First-principles data

Formula & Symmetry & System & Method & Remark & Result \\
\hline
Rh$_{5}$Ge$_{3}$ & - & (100) surface slab, thickness ≈ 14 Å, Au substituted for the outermost Rh & HSE06 & - & density of states within about 0.2 eV of the Fermi level 0.327 states/eV per atom \\
NbW4CrN6 & P-6m2 & neutral N vacancy (next to 6 W), 48-atom cell, from the pure elements & r²SCAN & not the ground state; doubtful: the cells may differ in a second way, such as a distortion that only some of them made, so their differences needn't come from the stated change & defect formation energy 0.3 eV \\
ScI3 & R-3 & sheet, 1 layer & HISS & - & ionization energy 7.3 eV \\
HgIn$_{2}$PbBr$_{4}$ & #12 & - & GW (G0W0@HSE06) & - & calculated band gap 2.2 eV \\
Sc3CoIn3Ge2 & P-62m & - & optPBE-vdW & - & density of states within about 0.2 eV of the Fermi level 0.394 states/eV per atom \\
FeCuAl & #129 & (100)-oriented surface, t$_{film}$ = 5.8 Å & SCAN+rVV10 & - & net moment 0.9 μB/atom \\
Ta2SnO6 & C2/m & (110) surface, 14.1 Å film & r2SCAN+rVV10 & doubtful: the cells may differ in a second way, such as a distortion that only some of them made, so their differences needn't come from the stated change & calculated smallest direct gap 2.920 eV \\
LuY$_{2}$Co$_{9}$ & #166 & - & SevenNet-0 (machine-learned potential) & - & bulk modulus 111 GPa \\
MgMoN$_{2}$ & #194 & Be$_\text{Mg}$ defect, on 1 of 8 sublattice sites & r²SCAN & - & substitution energy 1.5 eV \\
Sc$_{2}$Pt$_{5}$Zn & #55 & - & HSEsol & - & calculated band gap 0.0 eV \\
Mg2PtAl & P63/mmc & (11-20) surface, 10.9 Å film & EAM (force field) & - & surface energy 0.9 J/m2 \\
Ba$_{4}$SbTe$_{2}$Br & #139 & (100)-oriented surface, t$_{film}$ = 3.4 Å & PBEsol & - & calculated band gap 0.9 eV \\
ordered In$_{0.2}$Al$_{0.8}$As$_{0.8}$Sb$_{0.2}$ & #160 & (11$\bar{2}$0)-oriented surface, t$_{film}$ = 4.1 Å & HISS & - & calculated band gap 2.7 eV \\
Sc$_{5}$Si$_{3}$ & #193 & Nb$_\text{Sc}$ defect (8-fold site), on 1 of 30 sublattice sites & r²SCAN & - & density of states within about 0.4 eV of the Fermi level 0.618 states/eV per atom \\
CuSn$_{2}$ & #225 & (111)-oriented surface, t$_{film}$ = 18.5 Å & r2SCAN+SOC & - & density of states within about 0.2 eV of the Fermi level 0.431 states/eV per atom \\
Ga$_{4}$BP$_{5}$ & #160 & - & DD-RSH-CAM & - & calculated widest gap near the Fermi level 1.536 eV; calculated gap between filled and empty levels 1.536 eV \\
ordered Sn$_{0.5}$Ge$_{0.5}$Se & #8 & - & HSE12+SOC & - & calculated widest gap near the Fermi level 0.411 eV; calculated gap between filled and empty levels 0.411 eV \\
Mg$_{3}$Sc$_{2}$Ru & #123 & Ca$_\text{Mg}$ defect (next to 12 Mg), on 1 of 27 sublattice sites & PBEsol & - & density of states within about 0.4 eV of the Fermi level 0.471 states/eV per atom \\
Zr$_{3}$Ti$_{4}$NiSi$_{8}$ & #6 & Vac$_\text{Ti}^{×}$ defect (7-fold site), relative to the pure elements, supercell of 32 atoms & HSE06 & doubtful: it includes the strain energy of another functional's geometry & defect formation energy 3.7 eV \\
In$_{2}$GeS & #122 & (110)-oriented surface, t$_{film}$ = 6.3 Å & WC & doubtful: it includes the strain energy of another functional's geometry & surface energy 0.5 J/m2 \\
ordered ZrSe$_{0.5}$Te$_{1.5}$ & #164 & - & r2SCAN+D3(BJ) & - & lattice constant a 7.848 Å; lattice constant c 6.687 Å; density 5.999 g/cm³; mean distance to the nearest neighbour 2.817 Å; mean spacing of the layers 6.687 Å \\
Fe$_{2}$CoNi$_{3}$ & #164 & (11$\bar{2}$0)-oriented surface, t$_{film}$ = 3.7 Å & HSEsol & - & calculated band gap 0.0 eV \\
ordered In$_{0.75}$Ga$_{0.25}$Se$_{0.75}$S$_{0.25}$ & - & Zn$_\text{Ga}$ defect in a sheet, on 1 of 4 sublattice sites & PET-OMat-S (machine-learned potential) & - & substitution energy 0.3 eV \\
CuNb$_{2}$O$_{6}$ & #2 & (100)-oriented surface, t$_{film}$ = 10.9 Å & r2SCAN+D3(BJ) & not the ground state & ionization energy 6.4 eV \\